According to GGA-PBEsol, HfNb2VC4 (I4/mmm) has a minimum optical phonon frequency ω_min at the Γ point (imaginary modes negative) of 152.7 cm-1. According to GGA-PBEsol, RbK2I3 (P-3m1) has a formation energy per atom of -1.6 eV atom⁻¹. At the HISS level, Sn5Ge2Si3 (R3m) (at 1 GPa) shows an average volume per atom of 27 Å^3/atom. At the r²SCAN level, CuNiGaAl (P4mm) (lattice fixed to that of PdNiGaAl) shows an in-plane ρλ product of 10.01 10⁻¹⁶ Ω m² and a ρλ along the c-axis of 13.60 10⁻¹⁶ Ω m². According to HSE, RuRhCdSn (F-43m) (lattice fixed to that of RuRhZnSn) has an average DOS within approximately ±0.2 eV of the Fermi level of 0.228 states/eV per atom and a ⟨v_F⟩ of 9.825 10⁵ m/s. At the MS0 level, Pd2NiRu5 (I4/mmm) shows an average DOS within approximately ±0.2 eV of the Fermi level of 1.192 states/eV per atom. According to SevenNet-l3i5 (machine-learned potential), Cd4Zn3S6Se (R3m) ((0001) biaxial strain, ε = +0.5%) has a minimum optical phonon frequency ω_min at the Γ point (imaginary modes negative) of 22.86 cm-1. According to Stillinger-Weber (force field), CdZn3Te4 (P-4m2) ((001) biaxial strain, ε = +1.6%) has a strain energy of 3.522 meV/atom and an average in-plane stress (tensile positive) of 1.181 GPa. At the r²SCAN level, MoAlO4 (Cmmm) (lattice fixed to that of MoInO4) shows an average distance from each atom to its closest neighbor of 2.030 Å and a ⟨d_NN⟩ (Al site, 6-fold coordination) of 2.082 Å. According to HSE, NiAg2 (I4/mmm) has a formation energy per atom of 0.3 eV atom⁻¹. At the revPBE0 level, Ag2Ga2S3Te (C2) ((010) biaxial strain, ε = +1.5%) shows a theoretical E_g of 2.6 eV. According to HISS, RhCu2 (P-3m1) has an average DOS within approximately ±0.2 eV of the Fermi level of 0.320 states/eV per atom and a ⟨v_F⟩ of 9.349 10⁵ m/s. At the DFT-LDA level, Pb7Si3C4 (R3m) shows a theoretical E_g of 0.0 eV. At the HSE level, Ga2NAs (P-4m2) shows a theoretical minimum direct band gap of 0.572 eV. According to PET-OMat-S (machine-learned potential), MoCr7 (I4/mmm) has an elastic tensor component C44 of 91.94 GPa, a Voigt-Reuss-Hill Poisson ratio ν_VRH of 0.273, a polycrystalline longitudinal sound velocity of 6.742 km s⁻¹, a polycrystalline shear wave velocity of 3.766 km s⁻¹ and a Debye temperature from elastic constants of 542.9 K. According to rVV10, Ti2Au (I4/mmm) has an average volume per atom of 18 Å^3/atom. According to r²SCAN, PtCuAl2 (I4/mmm) (remark: without LO-TO splitting) has a highest phonon wavenumber at q = 0 (without LO–TO splitting) of 302 cm-1. According to r²SCAN, HfZrNb2V4Ge4 (I4mm) has a formation energy per atom of -0.6 eV atom⁻¹. According to TM, HfZrPd4 (Cmmm) has an average volume per atom of 17 Å^3/atom. At the MACE-MPA-0 (machine-learned potential) level, NiV2Te4 (C2/m) shows a K_0 of 56 GPa. At the PBEsol+D3 level, NaGeAs (P3m1) (remark: doubtful: the gap is so narrow that the bands may be inverted) shows a directionally averaged hole effective mass (harmonic mean) of 0.372 m_e. At the OFR2 level, C49 TiSi2 shows an average DOS within approximately ±0.2 eV of the Fermi level of 0.260 states/eV per atom. At the DFT-LDA level, MnAl2Te4 (I-42m) (shear strain of +3.38% between the [001] and [110] directions) shows a magnetic moment per atom of 0.0 Bohr magnetons per atom. At the r²SCAN+D3(BJ)-ATM level, NaLiTiTeO6 (R3) shows a static dielectric constant ε_0 of 12. According to r²SCAN, Ga3AlP3As (Amm2) has a formation energy per atom of -0.5 eV atom⁻¹. According to GGA-PBEsol, YTi2N3 (P-3m1) (remark: without LO-TO splitting) has a highest phonon wavenumber at q = 0 (without LO–TO splitting) of 582 cm-1. According to r²SCAN, Zr2SiGeO8 (I-4m2) ((110) biaxial strain, ε = +1%) has a perpendicular strain ε_⊥ along the (110) normal of -1.203 %. At the HSE level, RbNaPdC2 (P3m1) shows a formation energy per atom of 0.0 eV atom⁻¹. According to HSE03, V2Fe (C2/c) (on the lattice of Mn2Fe) has an average DOS within approximately ±0.2 eV of the Fermi level of 0.584 states/eV per atom. According to r²SCAN, Ba4Ga4AlSi3 (I-42m) has an average volume per atom of 28 Å^3/atom. According to HSE06+D3, Mg2Al2S2Se3 (P-3m1) (-4.5% uniaxial strain parallel to [1-100]) has a unit cell dimension a of 3.692 Å, a unit cell dimension c of 15.88 Å, a mass density of 3.470 g/cm³, an average distance from each atom to its closest neighbor of 2.347 Å, a shortest bond length from Al to its first coordination sphere of 2.156 Å and a distance from Al to its farthest first-shell neighbor of 2.156 Å. At the r²SCAN level, LaCoIrGe2 (I-4m2) shows an average volume per atom of 18 Å^3/atom.